Computed values

When MgO2Sc6Zn (Fm-3m) is calculated with HSE06, the DOS within ~0.4 eV of E_F is 0.393 states/eV per atom, the Hill-averaged shear modulus G_H is 76.81 GPa, the VRH-averaged elastic modulus E is 182.8 GPa, the maximum phonon frequency at Γ (simulation cell) is 448.6 cm-1, the alloy formation enthalpy from the Pm-3m parent compounds Sc3ZnO and Sc3MgO is 9.471 meV atom⁻¹ and the isotropic Poisson ratio (VRH) is 0.190.
We ran HSE06 on the (110) face of Pb3Se3SnTe (P4mm) (12.6 Å film) and found that its electron affinity (EA) is 3.35 eV.
When AlGaN2 (Pna21) is calculated with r2SCAN, the unit-cell parameter a is 5.448 angstrom, the cell parameter along the b axis is 6.286 angstrom, the length of lattice vector c is 5.094 angstrom, the theoretical density is 4.748 g/cc, the avg. NN distance r_NN is 1.901 angstrom and the minimum nearest-neighbour distance is 1.883 angstrom.
When Cr3N6W2Zr (P312) is calculated with MACE-MPA-0 (machine-learned potential), the Hill-averaged shear modulus G_H is 127.0 GPa, the VRH-averaged elastic modulus E is 334.7 GPa, the elastic tensor component C11 is 436.1 GPa, the elastic tensor component C12 is 185.0 GPa, the elastic tensor component C13 is 235.6 GPa and the elastic tensor component C33 is 626.0 GPa.
We ran rVV10 on Te on the Se site (TeSe) (site 6 of 7) in Pt2SSe7Ti2 (P3m1) (1 in 21) and found that its DOS within ~0.4 eV of E_F is 0.408 states/eV per atom.
We ran r2SCAN on As2CdMgO2Y2 (P-4m2) and found that its cell volume per atom is 18.6 Å^3/atom.
We ran r2SCAN on Cu4MnSeTe3 (Cm) and found that its cell volume per atom is 22.3 Å^3/atom.
We ran r2SCAN on Cu3Ni2Pt (R-3m) and found that its DOS within ~0.4 eV of E_F is 0.719 states/eV per atom, its spin polarisation near the Fermi level is -50.53 % and its maximum local spin moment is 0.692 μB.
When A15 BiNb3 is calculated with r2SCAN, the DOS within ~0.4 eV of E_F is 0.564 states/eV per atom.
We ran r2SCAN on the (11-20) face of Ge4Pd3 (R-3m) (5.9 Å film) and found that its avg. NN distance r_NN is 2.481 angstrom, its film thickness (nucleus to nucleus) is 4.259 angstrom and its minimum nearest-neighbour distance is 2.446 angstrom.
We ran AM05 on the (110) face of Cd2Rb2SSe2 (C2/m) (12.2 Å film) and found that its VBM depth below vacuum is 3.79 eV.
When the (11-20) face of AlAsSZn (R3m) (5.9 Å film) is calculated with HSE06, the avg. NN distance r_NN is 2.321 angstrom, the film thickness (nucleus to nucleus) is 4.491 angstrom and the minimum nearest-neighbour distance is 2.228 angstrom.
We ran HSE06 on KZnSb (P63/mmc) and found that its computed E_g^dir is 1.245 eV.
We ran PBEsol on Pd on the Cu site (PdCu) (next to 3 Cu and 3 Si) in Ca2Cu4GeSi (P-3m1) (1 in 16) and found that its DOS within ~0.4 eV of E_F is 0.386 states/eV per atom.
When the (100) face of B2Ta (I41/amd) (7.9 Å film) is calculated with PBEsol, the surface energy is 2.84 J/m^2.
We ran LDA on the (100) surface of RbLiCl2 (Cmcm) (8.2 Å film) (remark: doubtful: it includes the strain energy of another functional's geometry) and found that its surface energy is 0.37 J/m^2.
We ran LDA on a neutral Se-on-Te antisite (site 2 of 5) in Be2Zn4SeTe5 (Cm) (36-atom cell, from the pure elements) (remark: doubtful: it includes the strain energy of another functional's geometry) and found that its formation energy E_f is -0.44 eV.
We ran TM on Cl2HNa (C2/m) and found that its computed bandgap energy is 5.44 eV.
We ran SG4 on K on the Cs site (KCs) in Br6CaCsIn (P312) (1 in 6) (remark: doubtful: it includes the strain energy of another functional's geometry) and found that its ΔE_sub is 0.35 eV.
We ran mBEEF on a neutral Si vacancy defect (VSi) in AlSc2Si2 (P4/mbm) (30-atom cell) and found that its DOS within ~0.4 eV of E_F is 0.410 states/eV per atom.
When CuMo15N16 (P3m1) is calculated with BLYP, the DOS within ~0.4 eV of E_F is 0.429 states/eV per atom.
We ran r2SCAN on a neutral H interstitial (H_i) in Cd4HgTe5 (Cm) (30-atom cell, from the pure elements) (remark: doubtful) and found that its formation energy E_f is 1.54 eV.
We ran PBEsol+DMFT on Co2Hf3Si4 (C2/m) and found that its largest lasting magnetic moment of any d shell in the paramagnetic regime is 0.202 μB and its largest instantaneous d-electron local moment is 1.363 μB.
We ran HSE06 on a neutral Sr interstitial (Sr_i) in CaMoN4Sr2 (Pmn21) (32-atom cell) and found that its computed widest band gap in the vicinity of the Fermi level is 2.292 eV and its computed E_gap (HOMO-LUMO) is 0.959 eV.
When BaGa4Mg (P6/mmm) is calculated with r2SCAN, the unit-cell parameter a is 4.553 angstrom, the length of lattice vector c is 7.635 angstrom, the theoretical density is 5.336 g/cc, the avg. NN distance r_NN is 2.844 angstrom and the mean nearest-neighbour (NN) distance of gallium for a coordination number of 7 is 2.811 angstrom.
When the (100) surface of Pd3AuIn (Cmcm) (9.2 Å film) is calculated with HSE06 (remark: doubtful: it includes the strain energy of another functional's geometry), the surface energy is 1.14 J/m^2.
We ran EAM (force field) on the (110) face of Fe5NiPd3Pt (P4mm) (5.6 Å film) and found that its surface energy is 1.89 J/m^2.
When the (010) face of B2Ir3 (Fdd2) (12.0 Å film) is calculated with MACE-MPA-0 (machine-learned potential), the surface energy is 2.54 J/m^2.
When neutral antisite Se on the Sn sublattice (SeSn) in a sheet of Pd5Se2Sn (32-atom cell) is calculated with rev-vdW-DF2, the vacuum work function is 4.83 eV.
When the (110) surface of Mg2NiAg (Fm-3m) (4.5 Å film) is calculated with PBEsol, the DOS within ~0.2 eV of E_F is 0.590 states/eV per atom.
When Ag substituting for Mg in MgHfAl2 (P4/mmm) (1 in 8) is calculated with N12-SX, the DOS within ~0.4 eV of E_F is 0.234 states/eV per atom.
When a neutral Sc interstitial (Sc_i) in Ga3Ge2RuSc3 (P31m) (54-atom cell) is calculated with r2SCAN, the maximum atomic displacement in the host lattice is 2.691 angstrom.